DFT results

When NaAsP₂S₆ (R3, #146) is calculated with r2SCAN meta-GGA, the cell volume per atom is 23.2 A^3/atom.

When SrNb₂O₄ (Pbcm, #57) is calculated with r2SCAN meta-GGA, the cell volume per atom is 13.4 A^3/atom.